Simulation summary

HSE06+D3 run on Ca2In2S5, ultrathin sheet, bilayer, one layer rotated by 180°, S directly above S finished: electron affinity = 4.4 eV
HSE06+D3(BJ) run on InGaSe2, sheet, two layers, parallel, Se over Se (remark: doubtful) finished: electron affinity = 3.9 eV
DFT-r2SCAN run on LaFI2, ultrathin sheet, bilayer, 180° twist, I on top of La finished: electron affinity = 3.7 eV
rVV10 run on Te2Se, ultrathin sheet, bilayer, 180° twist, Te on top of Se (remark: doubtful) finished: electron affinity = 5.6 eV
rVV10 run on GaAlSeS, ultrathin sheet, parallel-stacked bilayer, Se on top of S (remark: doubtful) finished: electron affinity = 3.6 eV
r2SCAN+D3(BJ) run on CaMgSbI, ultrathin sheet, parallel-stacked bilayer, I on top of Ca finished: electron affinity = 3.6 eV
DFT-PBEsol run on Sb2S2Te, sheet, two layers, parallel, S over Te finished: electron affinity = 4.8 eV
DFT (LDA) run on LuOBr (lutetium oxide bromide), ultrathin sheet, bilayer, 180° twist, Br on top of O finished: electron affinity = 3.7 eV
MGGAC run on SnAt2, ultrathin sheet finished: electron affinity = 3.5 eV
HISS run on VSe2H, ultrathin sheet, parallel-stacked bilayer, Se on top of Se finished: electron affinity = 4.1 eV
r2SCAN+D3(BJ) run on Mg2Ga2S5, ultrathin sheet finished: electron affinity = 3.7 eV
HSE06+D3 run on BSe (boron monoselenide), ultrathin sheet, parallel-stacked bilayer, Se on top of Se finished: electron affinity = 2.7 eV